Simulation summary

* low-pressure magnesium boronitride: a fit to the RPA's screening (on r²SCAN's bands) inverse range of the screening 1.28 Å⁻¹
* Rb2AsSe2 (C2/m): HSE06+D3 volume 33.0 Å³ per atom